Formula	Case	Functional	Remark	Result
clean Ru(0001) surface	surface Ru atom (bonded to 9 Ru, and to Hf of the adsorbate; level with the adsorbate-free surface's top heavy atom) beside intact adsorbed HfI4, coverage 0.99 × 10¹⁴ cm⁻²	PBEsol ΔSCF on r²SCAN+rVV10 geometries	its lab check passed, but had no case like this; partly dissociated, with a bond stretched by over 18%	Ru 3d5/2 core-level binding energy relative to E_F (calibrated against one experimental peak) 279.47 eV; Ru 3d5/2 binding energy shift relative to the substrate peak -0.52 eV
bare RuAl(110)	surface Ru atom (bonded to 2 H, 6 Al and 4 Ru; 0.1 Å above the adsorbate-free surface's top heavy atom; one of 3 alike) beside reacted trisilylamine (split into H4NSi3 (on Al and Ru) and 5 × H (on Ru)), coverage 1.00 per nm²	RPBE ΔSCF on r²SCAN+rVV10 geometries	its lab check passed, but had no case like this; its calibration, in a metal, may not carry over; other products may be lower	Ru 3d5/2 core-level binding energy relative to E_F (calibrated against one experimental peak) 278.75 eV